DFT results

We ran rev-vdW-DF2//r2SCAN+rVV10 on the etch step (*O)2Si(OH)2 + H2O(g) + H2O(g) → (*O)Si(OH)3 + *OH + H2O(g) (H2O breaking the Si-O back bond, with a second H2O as the proton's relay; once the site has reacted with 1 H2O) on amorphous SiO2 with 1.4 free OH per nm² (at the Si that starts bonded to O at 1.61, O at 1.63, O at 1.63 and O at 1.64 Å, whose 1.61 Å bond breaks, 1.45 nm² cell) (remark: r2SCAN+rVV10 missed its lab check on barriers; a higher saddle may lie on the way; one patch of a glass that a learned potential made; one site of one small amorphous model; the barrier may be largely the molecule's release from another site; the saddle may be that of another motion; the surface is metastable, as it has a lower form) and found that its activation barrier relative to the adsorbed reactants is 2.34 eV, its barrier height relative to the separated reactants is 0.22 eV and its reverse barrier height measured from the adsorbed product state is 1.04 eV. We ran r2SCAN+rVV10 on the ligand transfer F* + Ga(CH3)3 → CH3* + GaF(CH3)2, which hands CH3 to a top Al atom (originally bonded to 2 O and 2 F) on surface-fluorinated α-Al$_{2}$O$_{3}$(0001), 10.2 F nm⁻² (surface unit cell of 1.37 nm²) (remark: the starting site has a lower form) and found that its bond length of the newly formed C–Al bond in the product state is 1.91 Å. We ran ωB97M-V/SMD//B3LYP-D4 on the oxidation of the Ge–Si bond in the SiGe cluster model GeH(OH)$_{2}$-SiH$_{3}$ by ClO⁻ in water (3 extra explicit H2O, [etchant] = 1 M, multistep oxidation pathway) (remark: this method missed its lab check; the change with temperature is unreliable; only the oxidant's O transfer was searched, and its Cl transfer may be much faster; ωB97M-V's barriers for Ge and SiGe are far above those from measured etch rates) and found that its maximum Gibbs energy rise from the reactants or any minimum to a later transition state at 80 °C is 62.0 kJ/mol and its log₁₀(k$_{TST}$/s⁻¹) per bond (80 °C, [etchant] = 1 M) is 3.7. We ran r2SCAN meta-GGA on an O atom (bonded to 2 In and 1 Zn; to 3 In and 1 Zn without the defect; 3.92 Å from the defect) at an O vacancy (charge +2; the missing O was bonded to 2 In and 1 Ga; nearest metals In at 2.0 Å, Ga at 2.1 Å, Ga at 2.5 Å, In at 2.7 Å and Ga at 3.3 Å) in non-crystalline InGaZnO$_{4}$ formed by cooling at 3 kelvin per picosecond (remark: not checked against measurements; a learned potential made the glass; without the cell's charged background, about 0.2 eV higher per unit of positive charge; with the core hole its sign may differ) and found that its initial-state contribution to the O 1s binding energy shift from the average over O atoms in the defect-free film is -0.40 eV and its defect-induced initial-state shift in the O 1s binding energy of the same atom is 0.22 eV. When the reaction LaH* + Cl* + H2(g) → LaH2* + HCl(g) at a top La atom (originally bonded to 8 Cl) on LaCl$_{3}$ (10-10) (surface unit cell of 1.96 nm²) is calculated with r2SCAN+rVV10 (remark: not checked against measurements), the ΔE$_{uptake}$ of the ligand is 2.31 eV. We ran transition-state theory on r2SCAN+rVV10 on an Au monomer on Al(110) (remark: this method missed its lab check on barriers) and found that its k$_{hop}$ per path along the easiest direction (T = 25 °C) is 5.4 s⁻¹, its k$_{hop}$ per path along the easiest direction (T = 100 °C) is 1200 s⁻¹, its k$_{hop}$ per path along the easiest direction (T = 250 °C) is 530000 s⁻¹ and its k$_{hop}$ per path along the easiest direction (T = 400 °C) is 1.6e+07 s⁻¹. When the breaking of the Si-N bond by H$_{2}$PO$_{4}$⁻(aq) in SiN_x modeled as the cluster Si(NHSiH$_{3}$)$_{2}$(NH$_{2}$)-NH$_{2}$ (associative pathway, 3 additional explicit waters, etchant concentration 1 mol/L) is calculated with ωB97M-V/C-PCM//B3LYP-D4 (remark: this method missed its lab check; the change with temperature is unreliable; ωB97M-V's Si-N barriers are far below those from measured etch rates), the log₁₀(k$_{TST}$/s⁻¹) per bond (80 °C, [etchant] = 1 M) is 3.3 and the log₁₀(k$_{TST}$/s⁻¹) per bond (160 °C, [etchant] = 1 M) is 3.3. We ran r2SCAN meta-GGA on zinc-site erbium (Er$_{Zn}$) in ordered ZnSe$_{0.25}$S$_{0.75}$ (P-43m) (ordered phase of the alloy) and found that its nearest-neighbour distance d$_{NN}$ of Er (neighbour: S), charge -1 is 2.56 Å and its magnitude of the Er displacement from its lattice site for defect charge -1 is 0.24 Å. We ran ωB97M-V/SMD//B3LYP-D4 on the aqueous oxidation of the Si-Si bond of SiH(OSiH3)(SiH3)-SiH3 (a cluster model of silicon's native oxide) by ClO⁻ (etchant conc. 1 M, single-step oxidation, 3 added explicit H₂O) (remark: this method missed its lab check; only the oxidant's O transfer was searched, and its Cl transfer may be much faster) and found that its maximum Gibbs energy rise from the reactants or any minimum to a later transition state at 25 °C is 43.0 kJ/mol, its log₁₀(k$_{TST}$/s⁻¹) per bond (25 °C, [etchant] = 1 M) is 5.3 and its log_10 of the second-order transition-state theory rate constant per bond in M⁻¹ s⁻¹ (25 °C, dilute limit) is 5.3. We ran HSE06 on r2SCAN geometries on an O atom (bonded to 3 In and 1 Ga; 3.08 Å from the defect) at an O vacancy holding two H (charge 0; as two H on metals; the missing O was bonded to 3 In and 1 Ga; nearest metals Ga at 2.1 Å, In at 2.2 Å, In at 2.2 Å, In at 2.3 Å and In at 3.6 Å) in amorphous In-Ga oxide (In:Ga = 3:1) (remark: such values missed their lab check; a learned potential made the glass) and found that its nuclear quadrupole coupling constant C_Q of ¹⁷O is 2.74 MHz. When an O atom (bonded to 2 In and 2 Ga at 1.91 to 2.32 Å) in amorphous InGaO_x (In/Ga = 1/1) (pristine structure from quench run 8) is calculated with HSE06 on r2SCAN geometries (remark: such values missed their lab check; a learned potential made the glass), the nuclear quadrupole coupling constant C_Q of ¹⁷O is 3.37 MHz. We ran r2SCAN on HSE06 geometries on the silicon-silicon pair (Si$_{Hf}$–Si$_{Hf}$) in ordered Hf$_{0.5}$Zr$_{0.5}$O$_{2}$ (Pc) (polar orthorhombic phase, Hf and Zr in alternate (001) planes, charge +1, spin 1/2, about C1 symmetry, nucleus: Si with 4 O at 1.64 to 1.67 Å, part of the defect, 2.88 Å from the atom with the most spin) (remark: a lower, rearranged state exists; the isotropic part lacks core polarization) and found that its ²⁹Si isotropic hf coupling (A$_{xx}$ + A$_{yy}$ + A$_{zz}$)/3 is 3.12 MHz and its A$_{dip}$(²⁹Si) (A∥ = A$_{iso}$ + 2A_dip) is -0.35 MHz. When an O atom (bonded to 3 In and 1 Zn at 2.12 to 2.19 Å) in a-In–Ga–Zn–O with cation ratio In:Ga:Zn = 5:1:3 (pristine structure from quench run 5) is calculated with HSE06 on r2SCAN geometries (remark: such values missed their lab check; a learned potential made the glass), the nuclear quadrupole coupling constant C_Q of ¹⁷O is 2.26 MHz. When Se_N-doped cubic BN (F-43m) at 3.12% N-site occupancy (2.7×10^21 cm^-3) (neutral dopants arranged periodically, fixed undoped r2SCAN cell, without spin-orbit interaction) is calculated with LAK on r2SCAN geometries (remark: not checked against measurements), the ΔE$_{C}$ on doping, lowest sublevel of the split edge is -0.575 eV, the spectral weight (split conduction band edge, lowest level) is 32 %, the energy of the second-lowest split conduction-band-edge level in the doped crystal relative to the undoped edge is -0.121 eV and the spectral weight of the second-lowest level of the split conduction band edge is 66 %. When the carbon-fluorine pair (C$_{Si}$–F$_{C}$) in 4H-SiC (hk configuration, Si(h) and C(k) sites, total magnetic moment 1 μ_B for q = 0 and 0 μ_B for q = -1) is calculated with HISS, the configuration coordinate displacement ΔQ for the 0/-1 transition is 1.23 amu^½ Å and the largest atom displacement on changing charge state, 0/-1 is 0.25 Å. We ran r2SCAN meta-GGA on the bound N–vacancy pair, with the vacancy on the Ti site, in TiSi$_{2}$ (Cmcm) (N adjacent to 3 Si and 1 Ti) and found that its nearest N–Si separation is 1.75 Å, its nearest N–Ti separation is 2.17 Å and its N–vacancy distance (vacancy on the nearest ideal Ti site) is 1.62 Å.